Calculated properties

compound, symmetry, functional, result
monoclinic Pt3Bi2S2, "C2/m, no. 12", r2SCAN, volume-specific absorption cross-section σ_abs/V of a small sphere in H₂O (400–700 nm) 16 μm²/μm³; volume-specific absorption cross-section σ_abs/V of a small sphere in H₂O (700–1350 nm) 5.3 μm²/μm³
monoclinic KVS2, "C2/c, no. 15", r2SCAN+rVV10, maximum spin moment within an atomic sphere 1.41 μ_B
cubic FeC4PH12Br4, "F-43m, no. 216", r2SCAN+rVV10, V/N 15 Å³ per atom
monoclinic MnAs4S7, "C2/m, no. 12", r2SCAN+rVV10, avg. Bader vol. (Mn) 11.0 Å^3; avg. Bader vol. (As) 16.9 Å^3; avg. Bader vol. (S) 24.5 Å^3
monoclinic Ba5Cr5O14, "C2/m, no. 12", r2SCAN+U, bulk modulus B 110 GPa
tetragonal ScMg2Rh, "P4mm, no. 99", r2SCAN, "ε″ (interband, 0.5 eV) 80; ε″ (interband, 0.75 eV) 72; ε″ (interband, 1 eV) 31; ε″ (interband, 1.25 eV) 21; ε″ (interband, 1.5 eV) 17; ε″ (interband, 2 eV) 13"
triclinic C36H38, "P-1, no. 2", r2SCAN+rVV10, Bader partial charge averaged over C sites -0.01 e; Bader partial charge averaged over H sites 0.01 e
tetragonal Hf2FePd, "P4/mmm, no. 123", r2SCAN, N(EF) 0.55 per eV per atom
Na2BaHfF8, P2/m, r2SCAN shifted to the HSE06 gap, principal index of refraction at λ = 589 nm with vibration direction 39° from c 1.44; refractive index at 589 nm for light polarized along b 1.46; n(589 nm) at 39° from the a axis 1.46
rhombohedral Sr3Rh2O6, "R-3c, no. 167", r2SCAN, formation energy -2.1 eV per atom
tetragonal NaRhBi, "P4/nmm, no. 129", r2SCAN, nearest-neighbour bond length d(Rh–Bi) 2.71 Å; nearest-neighbour bond length d(Na–Bi) 3.16 Å
hexagonal Y6MoSb2, "P-62m, no. 189", r2SCAN+rVV10, electric field gradient Vzz at Mo 7.38 ×10²¹ V/m²; Mo-site field-gradient asymmetry parameter 0.00; magnitude of the Mo quadrupole coupling constant 3.93 MHz; position of the highest-frequency peak in the molybdenum NQR spectrum 1.18 MHz; electric field gradient Vzz at Sb -0.50 ×10²¹ V/m²; Sb-site field-gradient asymmetry parameter 0.00
orthorhombic Zr6TiZn5, "Cmmm, no. 65", r2SCAN, electric field gradient Vzz at Ti 0.45 ×10²¹ V/m²; Ti-site field-gradient asymmetry parameter 0.15; magnitude of the Ti quadrupole coupling constant 2.68 MHz; position of the highest-frequency peak in the titanium NQR spectrum 0.574 MHz
monoclinic BiTaF8, "P2_1/m, no. 11", r2SCAN+rVV10, V/N 15 Å³ per atom
BaSrAgSb, F-43m, r2SCAN+rVV10, Pugh's ratio B/G 1.65; longitudinal elastic wave velocity (vl) 3.35 km s⁻¹; transverse speed of sound 1.94 km s⁻¹; average acoustic velocity 2.15 km s⁻¹; θD 200 K; minimum phonon thermal conductivity 0.39 W m-1 K-1
monoclinic C14H20Br3IN2, "C2/c, no. 15", r2SCAN+rVV10, avg. Bader vol. (C) 10.3 Å^3; avg. Bader vol. (H) 6.2 Å^3; avg. Bader vol. (N) 13.8 Å^3; avg. Bader vol. (I) 46.4 Å^3; avg. Bader vol. (Br) 40.4 Å^3
orthorhombic LaNi6Ga6, "Immm, no. 71", r2SCAN, volume-specific absorption cross-section σ_abs/V of a small sphere in H₂O (400–700 nm) 17 μm²/μm³; volume-specific absorption cross-section σ_abs/V of a small sphere in H₂O (700–1350 nm) 4.4 μm²/μm³
LiAg2US4, P2/m, r2SCAN, Bader partial charge averaged over Li sites 0.90 e; Bader partial charge averaged over Ag sites 0.51 e; Bader partial charge averaged over U sites 2.14 e; Bader partial charge averaged over S sites -1.02 e
orthorhombic La12Zn5In, "Immm, no. 71", r2SCAN, computed Eg 0.0 eV
tetragonal PbCuSF, "P4/nmm, no. 129", r2SCAN, formation energy -1.2 eV per atom
rhombohedral Eu3Pt2, "R-3, no. 148", r2SCAN, Eu 5d partial density of states at the Fermi level per eV per Eu atom 0.29; Eu 4f partial density of states at the Fermi level per eV per Eu atom 0.64; Pt 5d partial density of states at the Fermi level per eV per Pt atom 0.11
monoclinic C9H12N2O4, "Cc, no. 9", r2SCAN+SOC, r2SCAN band gap with spin-orbit coupling 4.87 eV
triclinic CsCrP2O2Se5, "P1, no. 1", r2SCAN+rVV10, E_hull 196 meV per atom; cohesive energy Ec 3.72 eV per atom; crystal density 4.11 g/cm3
Cs3CoI5, Pnma, r2SCAN+U+rVV10 shifted to the HSE06 gap, n(0) 1.83; ε_inf 3.35; refractive index n (λ = 589 nm) 1.88; birefringence in the long-wavelength limit 0.019; optical birefringence at 589 nm 0.020; reciprocal dispersive power 21